C6H5O7PSSn2 in No. 2; r2SCAN+rVV10; monolayer ionization potential 6.41 eV; electron affinity of an isolated layer 2.51 eV; layer thickness z_max − z_min from atomic coordinates 4.09 Å; bulk interlayer spacing 5.34 Å; minimum interlayer atom–atom distance 2.63 Å
Mn2 Pt1 S6 in No. 12; r2SCAN+rVV10; monolayer ionization potential 6.29 eV; electron affinity of an isolated layer 5.20 eV; layer thickness z_max − z_min from atomic coordinates 2.61 Å; bulk interlayer spacing 5.69 Å; minimum interlayer atom–atom distance 3.62 Å
InSbF4 in P21/c; r2SCAN+rVV10; monolayer ionization potential 6.32 eV; electron affinity of an isolated layer 1.89 eV; layer thickness z_max − z_min from atomic coordinates 3.12 Å; bulk interlayer spacing 4.29 Å; minimum interlayer atom–atom distance 2.82 Å
Ag1 Cl4 Pu1 in No. 12; r2SCAN+rVV10; monolayer ionization potential 6.13 eV; electron affinity of an isolated layer 5.02 eV; layer thickness z_max − z_min from atomic coordinates 3.13 Å; bulk interlayer spacing 5.80 Å; minimum interlayer atom–atom distance 3.56 Å
RhI2Cl in C2/m; r2SCAN+rVV10; monolayer ionization potential 6.02 eV; electron affinity of an isolated layer 4.53 eV; layer thickness z_max − z_min from atomic coordinates 3.01 Å; bulk interlayer spacing 6.39 Å; minimum interlayer atom–atom distance 3.93 Å
Bi1 Cl8 Mn2 in No. 2; r2SCAN+U+rVV10; monolayer ionization potential 7.31 eV; electron affinity of an isolated layer 7.12 eV; layer thickness z_max − z_min from atomic coordinates 3.79 Å; bulk interlayer spacing 6.36 Å; minimum interlayer atom–atom distance 3.53 Å
PbO in Cmcm; r2SCAN+rVV10; monolayer ionization potential 4.98 eV; electron affinity of an isolated layer 2.23 eV; layer thickness z_max − z_min from atomic coordinates 2.78 Å; bulk interlayer spacing 6.30 Å; minimum interlayer atom–atom distance 3.94 Å
KLiPbO2 in C2/m; r2SCAN+rVV10; monolayer ionization potential 4.95 eV; electron affinity of an isolated layer 1.81 eV; layer thickness z_max − z_min from atomic coordinates 5.40 Å; bulk interlayer spacing 7.46 Å; minimum interlayer atom–atom distance 3.96 Å
Pt2 S6 V1 in No. 2; r2SCAN+rVV10; monolayer ionization potential 6.04 eV; electron affinity of an isolated layer 5.87 eV; single-layer total magnetization 1 μB per formula unit; layer thickness z_max − z_min from atomic coordinates 2.86 Å; bulk interlayer spacing 5.66 Å; minimum interlayer atom–atom distance 3.51 Å
Cl8 Np2 V1 in No. 12; r2SCAN+U+rVV10; monolayer ionization potential 5.80 eV; electron affinity of an isolated layer 4.04 eV; single-layer total magnetization 5 μB per formula unit; layer thickness z_max − z_min from atomic coordinates 4.14 Å; bulk interlayer spacing 6.07 Å; minimum interlayer atom–atom distance 3.53 Å
Bi1 Br4 Li1 in No. 12; r2SCAN+rVV10; monolayer ionization potential 7.27 eV; electron affinity of an isolated layer 4.38 eV; layer thickness z_max − z_min from atomic coordinates 3.37 Å; bulk interlayer spacing 6.33 Å; minimum interlayer atom–atom distance 3.77 Å
Na2Pb2O3 in C2/m; r2SCAN+rVV10; monolayer ionization potential 5.10 eV; electron affinity of an isolated layer 1.99 eV; layer thickness z_max − z_min from atomic coordinates 4.04 Å; bulk interlayer spacing 6.61 Å; minimum interlayer atom–atom distance 3.31 Å
Br4 Sn1 Sr1 in No. 12; r2SCAN+rVV10; monolayer ionization potential 6.62 eV; electron affinity of an isolated layer 3.64 eV; layer thickness z_max − z_min from atomic coordinates 3.23 Å; bulk interlayer spacing 6.19 Å; minimum interlayer atom–atom distance 3.92 Å
Br6 Hf1 Na2 in No. 162; r2SCAN+rVV10; monolayer ionization potential 7.76 eV; electron affinity of an isolated layer 3.81 eV; layer thickness z_max − z_min from atomic coordinates 3.07 Å; relaxation strain of the exfoliated layer 0.4 %; bulk interlayer spacing 6.30 Å; minimum interlayer atom–atom distance 3.87 Å
PbI2 (lead diiodide) in No. 166; r2SCAN+rVV10; monolayer ionization potential 6.62 eV; electron affinity of an isolated layer 3.67 eV; layer thickness z_max − z_min from atomic coordinates 3.77 Å; relaxation strain of the exfoliated layer 0.0 %; bulk interlayer spacing 7.07 Å; minimum interlayer atom–atom distance 4.22 Å
Ca1 F10 Te2 in No. 15; r2SCAN+rVV10; monolayer ionization potential 8.33 eV; electron affinity of an isolated layer 2.74 eV; layer thickness z_max − z_min from atomic coordinates 7.00 Å; bulk interlayer spacing 8.17 Å; minimum interlayer atom–atom distance 2.65 Å
MnTa2S6 in P-1; r2SCAN+rVV10; monolayer ionization potential 5.83 eV; electron affinity of an isolated layer 5.48 eV; layer thickness z_max − z_min from atomic coordinates 2.92 Å; bulk interlayer spacing 5.96 Å; minimum interlayer atom–atom distance 3.60 Å
Pb1 S2 Tl2 in No. 164; r2SCAN+rVV10; monolayer ionization potential 4.28 eV; electron affinity of an isolated layer 3.15 eV; layer thickness z_max − z_min from atomic coordinates 6.89 Å; relaxation strain of the exfoliated layer -0.8 %; bulk interlayer spacing 9.60 Å; minimum interlayer atom–atom distance 3.68 Å
I4 Li1 Y1 in No. 10; r2SCAN+rVV10; monolayer ionization potential 6.64 eV; electron affinity of an isolated layer 3.99 eV; layer thickness z_max − z_min from atomic coordinates 3.59 Å; bulk interlayer spacing 6.96 Å; minimum interlayer atom–atom distance 4.25 Å
Mn1 Pt3 Se8 in No. 166; r2SCAN+rVV10; monolayer ionization potential 5.80 eV; electron affinity of an isolated layer 4.91 eV; layer thickness z_max − z_min from atomic coordinates 2.71 Å; relaxation strain of the exfoliated layer -0.2 %; bulk interlayer spacing 5.83 Å; minimum interlayer atom–atom distance 3.77 Å